Calculations on NbP4S10Cl5 in P-1 with HSE06 yield a calculated band gap of 2.04 eV. Calculations on CaCd2Cl6 in R3 with HSE06 yield a calculated band gap of 5.02 eV.